{"formula": "I23 Bi12GeO20(100) on Pnma SrIn2O4(001)", "xc": "r2SCAN+rVV10 with HSE06 band edges", "remark": "this method missed its lab check", "conduction band offset ΔEc (positive if lower in SrIn2O4) [eV]": 0.19}
{"formula": "Pb2ZrTiO6(110) [perovskite (100)] grown on InP(100)", "xc": "r2SCAN+rVV10 with HSE06 band edges", "remark": "this method missed its lab check", "conduction band offset ΔEc (positive if lower in InP) [eV]": 0.70}
{"formula": "WS2(0001) grown on Bi2GeTe4(0001)", "xc": "r2SCAN+rVV10 with HSE06 band edges", "remark": "this method missed its lab check", "conduction band offset ΔEc (positive if lower in Bi2GeTe4) [eV]": 0.96}
{"formula": "BaMg2P2(0001) grown on Bi2Se3O10(110)", "xc": "r2SCAN+rVV10 with HSE06 band edges", "remark": "this method missed its lab check", "conduction band offset ΔEc (positive if lower in Bi2Se3O10) [eV]": 0.30}
{"formula": "ZnGa2O4(111) grown on BiNbO4(010)", "xc": "r2SCAN+rVV10 with HSE06 band edges", "remark": "this method missed its lab check", "conduction band offset ΔEc (positive if lower in BiNbO4) [eV]": 0.16}
{"formula": "BiPO4(0001) grown on La2O2Se(0001)", "xc": "r2SCAN+rVV10 with HSE06 band edges", "conduction band offset ΔEc (positive if lower in La2O2Se) [eV]": -1.44}
{"formula": "I41/amd ZrSiO4(100) on I4/mmm Bi2O2Te(101)", "xc": "r2SCAN+rVV10 with HSE06 band edges", "conduction band offset ΔEc (positive if lower in Bi2O2Te) [eV]": 2.92}
{"formula": "Cmc21 SrBi2Ta2O9(100) on Cmc21 Bi2GeO5(100)", "xc": "r2SCAN+rVV10 with HSE06 band edges", "remark": "this method missed its lab check", "conduction band offset ΔEc (positive if lower in Bi2GeO5) [eV]": 0.24}
{"formula": "Bi2O3(10-1) grown on Ge4As2Te7(0001)", "xc": "r2SCAN+rVV10 with HSE06 band edges", "remark": "this method missed its lab check", "conduction band offset ΔEc (positive if lower in Ge4As2Te7) [eV]": 1.65}
{"formula": "Bi2O2S(021) grown on trigonal La2O3(01-11)", "xc": "r2SCAN+rVV10 with HSE06 band edges", "remark": "this method missed its lab check", "conduction band offset ΔEc (positive if lower in La2O3) [eV]": -2.66}
{"formula": "Bi2GeTe4(0001) grown on hexagonal Si3N4(10-10)", "xc": "r2SCAN+rVV10 with HSE06 band edges", "remark": "this method missed its lab check", "conduction band offset ΔEc (positive if lower in Si3N4) [eV]": -4.33}
{"formula": "Pb2ZrTiO6(110) [perovskite (100)] grown on BaZrO3(100)", "xc": "r2SCAN+rVV10 with HSE06 band edges", "remark": "this method missed its lab check", "conduction band offset ΔEc (positive if lower in BaZrO3) [eV]": -0.85}
{"formula": "ZnSb(001) grown on Cu3PSe4(010)", "xc": "r2SCAN+rVV10 with HSE06 band edges", "remark": "this method missed its lab check", "conduction band offset ΔEc (positive if lower in Cu3PSe4) [eV]": 0.29}
{"formula": "I-42d SiO2(110) on R-3m GeSb2Te4(0001)", "xc": "r2SCAN+rVV10 with HSE06 band edges", "remark": "this method missed its lab check", "conduction band offset ΔEc (positive if lower in GeSb2Te4) [eV]": 3.51}
{"formula": "BiGaO3(001) grown on Bi4Ge3O12(100)", "xc": "r2SCAN+rVV10 with HSE06 band edges", "conduction band offset ΔEc (positive if lower in Bi4Ge3O12) [eV]": -1.13}
{"formula": "Pb2ZrTiO6(110) [perovskite (100)] grown on t-ZrO2(001)", "xc": "r2SCAN+rVV10 with HSE06 band edges", "remark": "this method missed its lab check", "conduction band offset ΔEc (positive if lower in ZrO2) [eV]": -1.01}
{"formula": "I4/m Ba2CaWO6(001) on I4mm Pb2ZrTiO6(110) [perovskite (100)]", "xc": "r2SCAN+rVV10 with HSE06 band edges", "remark": "this method missed its lab check", "conduction band offset ΔEc (positive if lower in Pb2ZrTiO6) [eV]": 0.01}
{"formula": "Na2PtO2(001) grown on PbTe(100)", "xc": "r2SCAN+rVV10 with HSE06 band edges", "remark": "this method missed its lab check", "conduction band offset ΔEc (positive if lower in PbTe) [eV]": 2.19}
{"formula": "Ca4P2O(001) grown on Bi12SiO20(100)", "xc": "r2SCAN+rVV10 with HSE06 band edges", "remark": "this method missed its lab check", "conduction band offset ΔEc (positive if lower in Bi12SiO20) [eV]": 0.60}
{"formula": "BiInO3(100) grown on GaAs(110)", "xc": "r2SCAN+rVV10 with HSE06 band edges", "remark": "this method missed its lab check", "conduction band offset ΔEc (positive if lower in GaAs) [eV]": 0.43}
{"formula": "InGaP2(001) [zincblende (100)] grown on MgGeP2(001)", "xc": "r2SCAN+rVV10 with dielectric-dependent hybrid r2SCAN band edges", "remark": "not checked against measurements", "conduction band offset ΔEc (positive if lower in MgGeP2) [eV]": -0.02}
{"formula": "Ba4Sb2O(001) grown on CaO2(001)", "xc": "r2SCAN+rVV10 with HSE06 band edges", "remark": "this method missed its lab check", "conduction band offset ΔEc (positive if lower in CaO2) [eV]": -0.65}
{"formula": "Gd2O3(110) grown on PbS(100)", "xc": "r2SCAN+rVV10 with HSE06 band edges", "remark": "4f levels left out; this method missed its lab check", "conduction band offset ΔEc (positive if lower in PbS) [eV]": 2.46}
{"formula": "Bi2Al4O9(010) grown on Bi2Te2S(0001)", "xc": "r2SCAN+rVV10 with HSE06 band edges", "conduction band offset ΔEc (positive if lower in Bi2Te2S) [eV]": 2.68}
{"formula": "InGaO3(0001) grown on PoO2(111)", "xc": "r2SCAN+rVV10 with HSE06 band edges", "remark": "this method missed its lab check", "conduction band offset ΔEc (positive if lower in PoO2) [eV]": 1.73}
{"formula": "Ge(110) grown on Si(110), lattice match 3", "xc": "r2SCAN+rVV10", "remark": "this method missed its lab check", "conduction band offset ΔEc (positive if lower in Si) [eV]": 0.31, "experiment": "the interface of Si with Ge: conduction band offset = 0.23 eV (in size, 298 K, n-Ge on p-Si heterojunction, capacitance-voltage)"}
{"formula": "Gd2Ti2O7(110) grown on Bi2Sn2O7(110)", "xc": "r2SCAN+rVV10 with HSE06 band edges", "remark": "4f levels left out; this method missed its lab check", "conduction band offset ΔEc (positive if lower in Bi2Sn2O7) [eV]": 0.67}
{"formula": "Pnma LaYO3(100) on I4mm Pb2ZrTiO6(100) [perovskite (110)]", "xc": "r2SCAN+rVV10 with HSE06 band edges", "conduction band offset ΔEc (positive if lower in Pb2ZrTiO6) [eV]": 2.43}
{"formula": "Pa-3 PtAs2(100) on Pnma MoO3(100)", "xc": "r2SCAN+rVV10 with HSE06 band edges", "remark": "this method missed its lab check", "conduction band offset ΔEc (positive if lower in MoO3) [eV]": -0.16}
{"formula": "PbS(100) grown on CdSnP2(100)", "xc": "r2SCAN+rVV10 with HSE06 band edges", "remark": "this method missed its lab check", "conduction band offset ΔEc (positive if lower in CdSnP2) [eV]": 0.39}
{"formula": "Fm-3m PbS(111) on R-3 ZnGeO3(0001)", "xc": "r2SCAN+rVV10 with HSE06 band edges", "conduction band offset ΔEc (positive if lower in ZnGeO3) [eV]": -1.25}
{"formula": "PtF4(100) grown on PbClF(001)", "xc": "r2SCAN+rVV10 with HSE06 band edges", "remark": "this method missed its lab check", "conduction band offset ΔEc (positive if lower in PbClF) [eV]": -1.80}